Rh2Au4In7Sn in Pm / PET-OMat-S (machine-learned potential) (remark: without LO-TO splitting) / ω_max(Γ): 180 cm⁻¹
CoIn4Cu5 in P3m1 / PET-OMat-S (machine-learned potential) (remark: without LO-TO splitting) / ω_max(Γ): 243 cm⁻¹
WIr2Co in Amm2 / MACE-MPA-0 (machine-learned potential) (remark: without LO-TO splitting) / ω_max(Γ): 216 cm⁻¹
ScAsO₃ in R3m / PBEsol (remark: without LO-TO splitting) / ω_max(Γ): 733 cm⁻¹
CdAgCuSiSe₂Te₂ in P1 / PET-MAD-S 1.6 (machine-learned potential) (remark: without LO-TO splitting) / ω_max(Γ): 375 cm⁻¹
FeCoLa₂Si₄ in Amm2 / PET-OMat-S (machine-learned potential) (remark: without LO-TO splitting) / ω_max(Γ): 397 cm⁻¹
Sn₂AgAu₂Ni₃ in Amm2 / PET-OMat-S (machine-learned potential) (remark: without LO-TO splitting) / ω_max(Γ): 207 cm⁻¹
MnHf₂ in C2/m / PET-OMat-S (machine-learned potential) (remark: without LO-TO splitting) / ω_max(Γ): 273 cm⁻¹
IrTiGe in P6̄m2 / MACE-MPA-0 (machine-learned potential) (remark: without LO-TO splitting) / ω_max(Γ): 258 cm⁻¹
Al₃NiSc₂ in R3̄m / MACE-MPA-0 (machine-learned potential) (remark: without LO-TO splitting) / ω_max(Γ): 389 cm⁻¹
lithium nitride in P6/mmm, +2% biaxial strain parallel to (0001) / PBEsol (remark: without LO-TO splitting) / ω_max(Γ): 689 cm⁻¹
α-YDS in P1̄, uniaxial strain ∥ [001]: -1% / PBEsol (remark: without LO-TO splitting) / ω_max(Γ): 1019 cm⁻¹
LuSc5Se4Te4 in P-1 / MACE-MPA-0 (machine-learned potential) (remark: without LO-TO splitting) / ω_max(Γ): 210 cm⁻¹
BaSb₅O₈ in P4/m / PET-MAD-S 1.6 (machine-learned potential) (remark: without LO-TO splitting) / ω_max(Γ): 675 cm⁻¹
Cr₂CdGeO₆ in R3 / PBEsol (remark: without LO-TO splitting) / ω_max(Γ): 631 cm⁻¹
Al₂Co₈MoNb in P3m1 / r²SCAN (remark: doubtful; without LO-TO splitting) / ω_max(Γ): 379 cm⁻¹